DFT results

1. (010)-oriented V3Cu surface in Cmmm, orthorhombic, 3.9 Å thick: HSE06 (remark: doubtful: it includes the strain energy of another functional's geometry) surface formation energy 2.3 J m-2
2. (110)-oriented Hf2CN surface in P4/nmm, tetragonal, 11.4 Å thick: HSE06 (remark: doubtful: it includes the strain energy of another functional's geometry) surface formation energy 1.7 J m-2
3. (11-20)-oriented Sr2PtAl surface in R3m, rhombohedral, 8.7 Å thick: MACE-MPA-0 (machine-learned potential) surface formation energy 0.5 J m-2
4. (110)-oriented HfTa5Mo4 surface in P4/mmm, tetragonal, 4.5 Å thick: HSE12 (remark: doubtful: it includes the strain energy of another functional's geometry) surface formation energy 2.8 J m-2
5. (100)-oriented AgBiSTe surface in P4/nmm, tetragonal, 11.7 Å thick: PBEsol surface formation energy 0.3 J m-2
6. (001)-oriented Ti4In2C surface in I41/amd, tetragonal, 6.4 Å thick: PBEsol surface formation energy 1.3 J m-2
7. (110)-oriented Sc2Cu2Sn surface in Cmmm, orthorhombic, 7.9 Å thick: HISS (remark: doubtful: it includes the strain energy of another functional's geometry) surface formation energy 1.5 J m-2
8. (110)-oriented CrPt5 surface in P4/mmm, tetragonal, 7.7 Å thick: r2SCAN (remark: doubtful) surface formation energy 2.0 J m-2
9. (110)-oriented MgHN surface in Ama2, orthorhombic, 3.5 Å thick: PBEsol surface formation energy 1.0 J m-2
10. (110)-oriented LaZrTe3 surface in C2/m, monoclinic, 7.8 Å thick: HSE06 (remark: doubtful: it includes the strain energy of another functional's geometry) surface formation energy 0.4 J m-2
11. (110)-oriented Ni5As surface in C2/m, monoclinic, 8.1 Å thick: HSE06 (remark: doubtful: it includes the strain energy of another functional's geometry) surface formation energy 1.7 J m-2
12. (110)-oriented Pb3Se2Te surface in P2/m, monoclinic, 7.6 Å thick: LDA (remark: doubtful: it includes the strain energy of another functional's geometry) surface formation energy 0.6 J m-2
13. (010)-oriented SrCO3 surface in P21/m, monoclinic, 7.6 Å thick: LDA (remark: doubtful: it includes the strain energy of another functional's geometry) surface formation energy 0.9 J m-2
14. alpha-cristobalite GeO2 in P41212, (001) surface, 5.4 Å film: PBEsol surface formation energy 1.6 J m-2
15. (001)-oriented Sc2InN3 surface in P4/nmm, tetragonal, 13.6 Å thick: vdW-DF2 (remark: doubtful: it includes the strain energy of another functional's geometry) surface formation energy 0.4 J m-2
16. (001)-oriented KTaO3 surface in C2/c, monoclinic, 10.5 Å thick: r2SCAN surface formation energy 0.7 J m-2
17. (100)-oriented La6AgIn5 surface in Cmmm, orthorhombic, 8.2 Å thick: optPBE-vdW (remark: doubtful: it includes the strain energy of another functional's geometry) surface formation energy 0.8 J m-2
18. SrPdAuSi2 in I-4m2, (100) surface, 6.5 Å film: GAM (remark: doubtful: it includes the strain energy of another functional's geometry) surface formation energy 0.8 J m-2
19. NiF3 in R-3, (11-20) surface, 12.0 Å film: vdW-DF (remark: doubtful: it includes the strain energy of another functional's geometry) surface formation energy 0.8 J m-2
20. (101)-oriented Mg5Zn4Al4 surface in I4/m, tetragonal, 11.3 Å thick: HSE06 (remark: doubtful: it includes the strain energy of another functional's geometry) surface formation energy 0.8 J m-2
21. (11-20)-oriented ordered In0.2Ga0.8P0.4Sb0.6 surface in R3m, rhombohedral, 8.4 Å thick: HSE06 (remark: doubtful: it includes the strain energy of another functional's geometry) surface formation energy 0.5 J m-2
22. PdSeI2 in P-1, (010) surface, 12.7 Å film: PBEsol surface formation energy 0.4 J m-2
23. (010)-oriented Y6SbTe3S2 surface in C2/m, monoclinic, 12.3 Å thick: PBEsol surface formation energy 1.0 J m-2
24. (010)-oriented SnZrS3 surface in Pnma, orthorhombic, 3.7 Å thick: PBEsol surface formation energy 0.4 J m-2